First-principles data

Q: What does PBEsol give for a (100)-oriented Ag2Al surface (space group C2/c) (10.6 Å film)?
A: The work function is 4.29 eV.

Task: estimate the PBEsol result for a (001)-oriented Fe2Ir surface (space group C2/m) (11.7 Å film).
Answer: work function 5.12 eV